Computed values

regular C-C bond with added H and OH near the interface of SiO2 on the polar faces of 4H-SiC (model 4), 1.1 Å into the 4H-SiC from interface 1, the Si face, (0001), of 4H-SiC against SiO2
functional: HSE
remark: one site in one model; a lower structure may be missing; the passivant doesn't stay bonded at the defect; the defect moves or rebonds away from this site; its depth differs with its charge; this method missed its lab check
thermodynamic transition level ε(0/-1) relative to the 4H-SiC valence band maximum: 2.26 eV
thermodynamic transition level ε(-1/-2) relative to the 4H-SiC valence band maximum: 2.69 eV